First-principles data

According to r²SCAN+rVV10, SF4 on amorphous HfO2 with 6.7 OH/nm² (undissociated, 0.84 molecules/nm²) (remark: one small patch, and a learned potential made the glass) has a total Bader charge summed over the adsorbate atoms, net of nuclear charge of -0.13 e and an adsorption-induced vacuum level shift of 0.02 eV. According to r²SCAN+rVV10, Ti(OEt)4 adsorbed on α-cristobalite SiO2(101) with 4.9 single silanols per nm² (coverage 0.61 per nm², intact) has a total Bader charge summed over the adsorbate atoms, net of nuclear charge of 0.06 e and an adsorption-induced vacuum level shift of -0.23 eV. According to rev-vdW-DF2, SiH2OC(CF3)(CHC(CF3)(O)) adsorbed on Ru(0001) has a q_Bader(ads) of -0.81 e, a change in work function due to adsorption of one adsorbate per 1.59 nm² of 0.27 eV and a largest harmonic frequency of the adsorbed species of 2417 1/cm. At the r²SCAN+rVV10 level, the CO2/amorphous InGaZnO4 adsorption system with a bare substrate (undissociated, 0.86 molecules/nm²) (remark: one small patch, and a learned potential made the glass; a bond of the surface opens) shows a total Bader charge summed over the adsorbate atoms, net of nuclear charge of -0.17 e and an adsorption-induced vacuum level shift of 0.19 eV. According to rev-vdW-DF2, MoO2I adsorbed on O-precovered Mo(110) with 6.2 O atoms per nm² (cell cross-section 1.12 nm^2) (remark: the layer rearranges into a higher form than its reference, and a lower one may exist) has a q_Bader(ads) of -1.50 e, a work function shift upon adsorption of -0.13 eV and a largest harmonic frequency of the adsorbed species of 674 1/cm. According to rev-vdW-DF2, SiBrCH3(ads) on Si-terminated MoSi2(112), tetragonal phase has a q_Bader(ads) of 0.05 e, a change in work function due to adsorption of one adsorbate per 1.24 nm² of 0.05 eV and a largest harmonic frequency of the adsorbed species of 3026 1/cm. According to r²SCAN+rVV10, CH2F2 adsorption on Si(100)-2×1 with a single H on each atom of every dimer (undissociated, 0.85 molecules/nm²) has a total Bader charge summed over the adsorbate atoms, net of nuclear charge of -0.03 e and an adsorption-induced vacuum level shift of -0.17 eV. At the rev-vdW-DF2 level, Mo(CH3NCH2)(N(CH3)2) adsorbed on Si-terminated Mo3Si(110) shows a q_Bader(ads) of -0.83 e, a change in work function due to adsorption of one adsorbate per 1.35 nm² of -0.82 eV and a largest harmonic frequency of the adsorbed species of 3043 1/cm. According to rev-vdW-DF2, CH3N(C)CH2C(ads) on Ni(111) has a q_Bader(ads) of -0.54 e, a change in work function due to adsorption of one adsorbate per 0.85 nm² of -1.34 eV and a largest harmonic frequency of the adsorbed species of 3042 1/cm. According to rev-vdW-DF2, CHCHC adsorbed on O-precovered Ir(111) with 3.9 O atoms per nm² (cell cross-section 1.03 nm^2) has a q_Bader(ads) of -0.47 e, a work function shift upon adsorption of -0.56 eV and a largest harmonic frequency of the adsorbed species of 3050 1/cm. According to rev-vdW-DF2, CH2C(O)CHC(CH2)O adsorbed on Rh(211) has a q_Bader(ads) of -0.82 e, a change in work function due to adsorption of one adsorbate per 1.07 nm² of -0.18 eV and a largest harmonic frequency of the adsorbed species of 3104 1/cm. According to rev-vdW-DF2, SiH3SiH adsorbed on Ni-terminated δ-Ni2Si(100) (axes b < a < c) has a q_Bader(ads) of 0.21 e, a change in work function due to adsorption of one adsorbate per 1.05 nm² of -0.04 eV and a largest harmonic frequency of the adsorbed species of 2070 1/cm. According to rev-vdW-DF2, TiCpNCl2 adsorbed on N/Ti-terminated TiN(100) has a q_Bader(ads) of -1.15 e, a change in work function due to adsorption of one adsorbate per 1.07 nm² of 0.55 eV and a largest harmonic frequency of the adsorbed species of 3163 1/cm. According to rev-vdW-DF2, atomic P on the mixed Al/Ni-terminated NiAl(110) surface has a q_Bader(ads) of -1.04 e, a change in work function due to adsorption of one adsorbate per 0.94 nm² of 0.13 eV and a largest harmonic frequency of the adsorbed species of 273 1/cm. At the r²SCAN+rVV10 level, TiCl4 on clean α-MoO3(010) (undissociated, 0.77 molecules/nm²) shows a total Bader charge summed over the adsorbate atoms, net of nuclear charge of 0.04 e and an adsorption-induced vacuum level shift of -0.02 eV. At the rev-vdW-DF2 level, Hf(HCl)(NH2)Cl3 on Hf/N-terminated HfN(100) (remark: the program warned about an electronic state; some starts fell apart, so it may be short-lived) shows a q_Bader(ads) of -0.87 e, a change in work function due to adsorption of one adsorbate per 1.03 nm² of 0.00 eV and a largest harmonic frequency of the adsorbed species of 3410 1/cm. According to r²SCAN+rVV10, XeF2(ads) on freestanding ML-WSe2 (undissociated, 0.66 molecules/nm²) has a total Bader charge summed over the adsorbate atoms, net of nuclear charge of -0.03 e and an adsorption-induced vacuum level shift of 0.00 eV. At the r²SCAN+rVV10 level, 1-methoxy-2-methyl-2-propanol adsorbed on bare Cu(111) (coverage 1.14 per nm², intact) shows a total Bader charge summed over the adsorbate atoms, net of nuclear charge of -0.02 e and a Δφ upon adsorption of -1.27 eV. According to rev-vdW-DF2, CH3C(C)(CH2)NH2 adsorbed on Co(0001) has a q_Bader(ads) of -0.75 e, a change in work function due to adsorption of one adsorbate per 0.85 nm² of -1.30 eV and a largest harmonic frequency of the adsorbed species of 3394 1/cm. At the r²SCAN+rVV10 level, disilazane adsorbed on hydroxylated α-Al2O3(0001), with 15.3 bridging OH per nm² (undissociated, 0.73 molecules/nm²) shows a total Bader charge summed over the adsorbate atoms, net of nuclear charge of 0.00 e and an adsorption-induced vacuum level shift of 0.41 eV. According to rev-vdW-DF2, B2 on the Si-terminated (10-12) surface of NbSi2 has a q_Bader(ads) of -1.94 e, a change in work function due to adsorption of one adsorbate per 1.53 nm² of 0.00 eV and a largest harmonic frequency of the adsorbed species of 1111 1/cm. According to rev-vdW-DF2, AlBrI on the Al-terminated (110) surface of Al3Ti has a q_Bader(ads) of -0.72 e, a change in work function due to adsorption of one adsorbate per 1.4 nm² of 0.19 eV and a largest harmonic frequency of the adsorbed species of 327 1/cm. At the rev-vdW-DF2 level, P2 adsorbed on Al-terminated RuAl(100) shows a q_Bader(ads) of -2.19 e, a change in work function due to adsorption of one adsorbate per 1.07 nm² of 0.81 eV and a largest harmonic frequency of the adsorbed species of 411 1/cm. According to rev-vdW-DF2, SiH3SiH2 on TaSi2(10-12) with Si termination and an Cl precoverage of 9.2 per nm² (cell cross-section 1.53 nm^2) (remark: the surface itself rearranges; the layer rearranges into a higher form than its reference, and a lower one may exist; may include a further rebuilding of the surface; the layer is metastable) has a q_Bader(ads) of 0.34 e, a work function shift upon adsorption of -0.36 eV and a largest harmonic frequency of the adsorbed species of 2185 1/cm. According to r²SCAN+rVV10, HF on F-terminated monoclinic ZrO2(-111), 18.0 F per nm² (undissociated, 0.75 molecules/nm²) (remark: the surface is metastable, as it has a lower form) has a total Bader charge summed over the adsorbate atoms, net of nuclear charge of 0.00 e and an adsorption-induced vacuum level shift of -0.02 eV. According to r²SCAN+rVV10, 1,2,4-triazole adsorbed on bare β-Mo2N(001) (undissociated, 0.69 molecules/nm²) (remark: the surface is metastable, as it has a lower form) has a total Bader charge summed over the adsorbate atoms, net of nuclear charge of -0.97 e and a Δφ upon adsorption of -0.09 eV. According to rev-vdW-DF2, CHNH2 adsorbed on the Si-terminated HfSi(210) surface (b < c < a) has a q_Bader(ads) of -1.15 e, a change in work function due to adsorption of one adsorbate per 1.07 nm² of -0.67 eV and a largest harmonic frequency of the adsorbed species of 3416 1/cm. According to rev-vdW-DF2, Ir(CO)2 adsorbed on Si-terminated IrSi(011) (axes b < a < c) has a q_Bader(ads) of -0.41 e, a change in work function due to adsorption of one adsorbate per 1.57 nm² of 0.13 eV and a largest harmonic frequency of the adsorbed species of 2015 1/cm. According to r²SCAN+rVV10, CO on θ-TaN(0001) with a full NH layer in place of the next N layer (undissociated, 1.12 molecules/nm²) (remark: an idealized termination; a bond of the surface opens) has a total Bader charge summed over the adsorbate atoms, net of nuclear charge of 0.85 e and a Δφ upon adsorption of 0.20 eV. According to r²SCAN+rVV10, CH3 adsorbate on dimerized Si0.5Ge0.5(100), 2×1 reconstruction, every dimer atom carrying exactly one H (undissociated, 0.82 molecules/nm²) (remark: one random arrangement of the alloy; at best metastable, as a reacted form is lower in r2SCAN+rVV10; a bond of the surface opens) has a total Bader charge summed over the adsorbate atoms, net of nuclear charge of -0.70 e, an adsorption-induced vacuum level shift of -0.14 eV and an absolute net spin population of the adsorbate from Hirshfeld analysis of 0.06 μ_B. At the r²SCAN+rVV10 level, Hf(NEt2)4 adsorbed on bare Cu2O(111) (undissociated, 0.81 molecules/nm²) shows a total Bader charge summed over the adsorbate atoms, net of nuclear charge of 0.18 e and an adsorption-induced vacuum level shift of -0.97 eV. At the rev-vdW-DF2 level, C2H5 on the Si-terminated (021) facet of TiSi2 in the C49 structure (axis convention a < c < b) shows a q_Bader(ads) of -0.65 e, a change in work function due to adsorption of one adsorbate per 1.36 nm² of -0.31 eV and a largest harmonic frequency of the adsorbed species of 3005 1/cm.